Ge4SiC5 (Cm) was studied in MACE-MPA-0 (machine-learned potential), where its lowest optical-branch frequency at the BZ center (negative for an imaginary mode) equals 102.5 cm⁻¹.
MgCdS2 (P3m1) was studied in HSE06, where its calculated E_g equals 3.03 eV.
Within MS1, MgMn2Rh3 (P4/mmm) (remark: doubtful: it includes the strain energy of another functional's geometry) is found to have a formation energy from the elements of -0.41 eV/atom.
BaTi2SnO6 (P4/mmm) was studied in HSE06, where its calculated direct gap E_g,dir equals 2.594 eV.
Within r2SCAN, LiLuNiSi (F-43m) is found to have a formation energy from the elements of -0.58 eV/atom.
Within r2SCAN, Zr3HfSb2As2 (P-6m2) is found to have a density of states within about 0.4 eV of the Fermi energy of 0.300 states/eV per atom.
Within PBEsol, CrV2MoO6 (R3) is found to have a cell length a of 4.729 Å, a cell parameter along the c axis of 14.80 Å, a theoretical density of 6.009 g/cm³ and a ⟨d_NN⟩ of 1.945 Å.
RaCr2Bi2 (I4/mmm) (at p = 0.5 GPa) was studied in PBEsol, where its average volume per atom equals 27.8 A^3/atom.
Within r2SCAN, PbZnSe2 (P4/mmm) (lattice parameters set to PbCdSe2 values) is found to have a ⟨d_NN⟩ of 2.975 Å and an average nearest-neighbor distance at the 6-coordinate Zn site of 2.975 Å.
Within r2SCAN+rVV10, YInRu2O7 (Imma) (remark: not the ground state) is found to have an average volume per atom of 11.5 A^3/atom.
Within PBEsol, Al2ZnSnN4 (Pm) (lattice parameters set to Sc2ZnSnN4 values) is found to have an average electron effective mass of 0.11 m_e.
Y3ScGeBiTe2 (Pm) was studied in HSE06, where its density of states within about 0.2 eV of the Fermi energy equals 0.272 states/eV per atom.